DFT results

According to r²SCAN, the N interstitial (N$_{i}$) in alpha-aluminum fluoride (space group R$\bar{3}$c) (remark: the guest may have taken a host atom's site) has a QTAIM charge of the N atom with the defect in the +3 charge state of 0.91 e and a QTAIM charge of the N atom with the defect in the -3 charge state of -2.38 e.
At the r²SCAN+rVV10 level, the N interstitial (N$_{i}$) in ZnTe (zinc telluride) (space group F$\bar{4}$3m) shows a QTAIM charge of the N atom with the defect in the 0 charge state of -1.18 e, a QTAIM charge of the N atom with the defect in the -1 charge state of -1.34 e and a QTAIM charge of the N atom with the defect in the -3 charge state of -1.50 e.
At the r²SCAN level, N substituting for As (N$_{As}$) in zinc-blende boron arsenide shows a QTAIM charge of the N atom with the defect in the 0 charge state of -2.00 e and a QTAIM charge of the N atom with the defect in the -1 charge state of -2.19 e.